Computed values

1. β-Si3N4(0001) with 6.0 NH2 and 6.0 NH per nm², reaction N-SiH(NMe2)2* + NH3 + NH3 → N-SiH(NH2)(NMe2)* + HNMe2 + NH3 (co-reactant's ligand exchange; following N-H* + SiH(NMe2)3 → N-SiH(NMe2)2* + HNMe2; the grafted Si is bonded to one NH of the surface), 1.50 nm² cell: r²SCAN+rVV10 H-N distance at the transition state (a bond that the reaction forms, shorter of two) 1.10 Å, H-N distance at the transition state (a bond that the reaction forms, longer of two) 1.82 Å, TS bond length of the new Si-N bond 1.85 Å, interatomic N-H distance at the TS for the shorter of two bonds that break 1.06 Å, interatomic N-H distance at the TS for the longer of two bonds that break 1.62 Å, saddle-point distance R(Si···N) of the bond broken in the reaction 1.90 Å